Calculated properties

r²SCAN run on monoclinic Ni2 Sc3 Y2 [C2/m] finished: logarithmic derivative of the magnetic moment with respect to volume = 0.02, B = 59.7 GPa
r²SCAN run on tetragonal Ge4 Ir3 Rh1 Y2 [P-4m2], recoil-free γ-ray resonance absorption by iridium-193 finished: mean isomer shift δ with respect to metallic iridium = 0.45 mm/s
HSE06 run on monoclinic Al2 Cu1 O14 P4 [P21/c] finished: theoretical energy band gap = 4.23 eV
r²SCAN run on monoclinic Co1 Rh1 Se3 Tl1 [P21/m] finished: mean atomic volume = 22.6 Å³ per atom